Computed values

crystal & space group & system & method & remark & result \\
\hline
InTi$_{2}$N MAX phase & - & Sb$_{\mathrm{Ti}}$, 1 out of 16 & r2SCAN & - & electronic density of states near the Fermi level (within about 0.4 eV) 0.531 states/eV per atom \\
AlPtSc & #62 & (001)-oriented surface, 11.3 Å slab & r2SCAN & - & computed E$_{gap}$ 0.0 eV \\
Y2ScIrGa3Ge2 & Amm2 & - & PBEsol & - & bulk modulus 106 GPa \\
AuMgSr$_{2}$ & #123 & (110)-oriented surface, 8.1 Å slab & r2SCAN+SOC & doubtful: it includes the strain energy of another functional's geometry & E$_{surf}$ 0.5 J/m2 \\
Co4Pd & R-3m & (11-20) surface, 7.6 Å film & HSE06 & doubtful: the cells may be in different spin or electronic states, so their differences needn't come from the stated change & magnetic moment 1.7 μB per atom \\
Na2MoO4 & Fddd & V substituting for Mo, 1 in 4 & r2SCAN & - & total spin moment per cell 1 μB; largest local spin magnetic moment μ$_{spin}$ 0.241 μB \\
AgIn2Sn2 & I4mm & (110) surface, 11.5 Å film & LDA & - & WF 4.2 eV \\
Al$_{2}$IrRu$_{3}$Ta$_{2}$ & #99 & (110)-oriented surface, 10.8 Å slab & r2SCAN & - & WF 4.7 eV \\
PtRh$_{4}$Ti$_{5}$ & #123 & (110)-oriented surface, 8.2 Å slab & r2SCAN+D3(BJ) & doubtful: it includes the strain energy of another functional's geometry & E$_{surf}$ 2.5 J/m2 \\
TaNb2WS8 & R3m & Cl substituting for S (site 5 of 8), 1 in 24 & optB88-vdW & - & electronic density of states near the Fermi level (within about 0.4 eV) 0.511 states/eV per atom \\
ordered Sc$_{0.4}$In$_{0.2}$Al$_{0.4}$N & #44 & In$_{\mathrm{Sc}}$[0] (site 2 of 2), periodic cell with 50 atoms & HSE06 & - & average outward breathing displacement of the defect's nearest neighbours 0.044 Å; greatest distance moved by any host atom 0.060 Å \\
Al$_{2}$HfSc$_{4}$ & #166 & - & PBEsol & without LO-TO splitting & top zone-centre optical mode 312 cm⁻¹ \\
CuAuV$_{4}$C$_{2}$ & #187 & - & PBEsol & - & computed E$_{gap}$ 0.0 eV \\
ZrHfSe$_{3}$ & #148 & - & PBEsol & - & electronic density of states near the Fermi level (within about 0.4 eV) 0.455 states/eV per atom; energy relative to the composition-weighted average of Hf$_{2}$Se$_{3}$ and Zr$_{2}$Se$_{3}$ in their R$\bar{3}$ forms 1.455 meV per atom \\
Sr2ZrSnO6 & P21/c & (010) surface, 8.7 Å film & HSE06 & - & computed direct gap E$_{g}$,dir 4.147 eV \\
SrS2 & C2/c & (010) surface, 9.0 Å film & HSE06 & - & E$_{surf}$ 0.7 J/m2 \\